compound; case; method; remark; result
Al₀.₇₅Sc₀.₂₅N:Y (16.7 cat%), layered hexagonal structure with the layers fixed flat; on a wurtzite-phase (0001) template at -1% epitaxial strain, single quasirandom Al₂₈Sc₁₂Y₈N₄₈ supercell; r²SCAN+rVV10; not checked against measurements; "lattice constant a 3.318 Å; lattice constant c 4.687 Å"
aluminum- and vanadium-doped TiO₂ anatase (1 Al and 1 V in place of titanium in 8 formula units); minimum-energy configuration among those examined, no residual stress, sp. gr. P-42m, anatase parent-cell axes (a ≤ b); LDA; not checked against measurements; "lattice constant a 3.705 Å; lattice constant b 3.705 Å; lattice constant c 9.430 Å; volume per formula unit 32.37 Å³"